Simulation summary

Within SG4, C₃H₉ClSi in P2₁/m, no. 11 (+3% biaxial strain parallel to (100)) (remark: doubtful) is found to have a mh* (harmonic average over directions) of 2.511 m_e.
Within LDA, InGa7Se7S in P3m1 (at 3 GPa) is found to have a mh* (harmonic average over directions) of 0.187 m_e.
Within MS-PBEl, CsRbAs2O5 in P1 (remark: doubtful) is found to have a mh* (harmonic average over directions) of 4.059 m_e.
Within vdW-DF, PbReF₆ in R3̄, no. 148 (remark: doubtful) is found to have a mh* (harmonic average over directions) of 2.901 m_e.
Within r2SCAN, In₄GaAlP₆ in Cm, no. 8 is found to have a mh* (harmonic average over directions) of 0.219 m_e.
Ti₂SnS₆ in P3̄m1, no. 164 was studied in HLE16, where its mh* (harmonic average over directions) equals 1.289 m_e.
SnZnGe₂O₆ in R3, no. 146 (R3 ordering, 29% unlike pairs) was studied in r2SCAN, where its mh* (harmonic average over directions) equals 1.691 m_e.
Within TASK, BaZrN₂ in P4/nmm, no. 129 is found to have a mh* (harmonic average over directions) of 0.679 m_e.